First-principles data

Within DFT (r2SCAN), WO3 (Pnma) is found to have a self-trapped hole (STH) level above E_v of 1.28 eV and a stabilisation energy of the self-trapped hole relative to the delocalised hole of 0.426 eV.

Within DFT (r2SCAN), the calcium bismuth tantalum oxide CaBiTaO5 (No. 61) is found to have a self-trapped hole (STH) level above E_v of 2.01 eV and a stabilisation energy of the self-trapped hole relative to the delocalised hole of 0.615 eV.

beta-HfMo2O8 (C2/c) was studied in DFT (r2SCAN), where its self-trapped hole (STH) level above E_v equals 1.75 eV and its stabilisation energy of the self-trapped hole relative to the delocalised hole equals 0.56 eV.

LiScGeO4 (No. 62) was studied in DFT (r2SCAN), where its self-trapped hole (STH) level above E_v equals 2.08 eV and its stabilisation energy of the self-trapped hole relative to the delocalised hole equals 0.774 eV.

Föppl-structure lithium peroxide was studied in DFT (r2SCAN), where its self-trapped hole (STH) level above E_v equals 2.19 eV and its stabilisation energy of the self-trapped hole relative to the delocalised hole equals 0.83 eV.

Within r2SCAN+rVV10, gurimite (barium orthovanadate) is found to have a self-trapped hole (STH) level above E_v of 1.86 eV and a stabilisation energy of the self-trapped hole relative to the delocalised hole of 0.645 eV.

Within DFT (r2SCAN), the barium lanthanum aluminum oxide BaLaAlO4 (No. 19) is found to have a self-trapped hole (STH) level above E_v of 2.17 eV and a stabilisation energy of the self-trapped hole relative to the delocalised hole of 0.714 eV.

Within r2SCAN+rVV10, TlHP2O7 (No. 14) is found to have a self-trapped hole (STH) level above E_v of 3.27 eV and a stabilisation energy of the self-trapped hole relative to the delocalised hole of 1.099 eV.

Within DFT (r2SCAN), the calcium tantalum oxide Ca4Ta2O9 (No. 165) is found to have a self-trapped hole (STH) level above E_v of 2.32 eV and a stabilisation energy of the self-trapped hole relative to the delocalised hole of 0.91 eV.

HfSnO4 (Cmmm) was studied in DFT (r2SCAN), where its self-trapped hole (STH) level above E_v equals 1.39 eV and its stabilisation energy of the self-trapped hole relative to the delocalised hole equals 0.293 eV.

Y6TeO12 (No. 148) was studied in DFT (r2SCAN), where its self-trapped hole (STH) level above E_v equals 1.99 eV, its stabilisation energy of the self-trapped hole relative to the delocalised hole equals 0.74 eV and its STH level depth on oxygen equals 1.99 eV.

ordered InTe0.5S2.5 (No. 1) was studied in r2SCAN+rVV10, where its self-trapped hole (STH) level above E_v equals 0.85 eV and its stabilisation energy of the self-trapped hole relative to the delocalised hole equals 0.34 eV.